Q: What does BEEF-vdW on rescaled rev-vdW-DF2 geometries give for a layer of atomic H on the Mo(111) surface (15.5 at./nm² of H) (remark: the same calculation in rev-vdW-DF2 missed its lab check on pure metals)?
A: The mean adsorption energy per H atom (H taken from gaseous ½ H2, negative if exothermic) is -0.35 eV.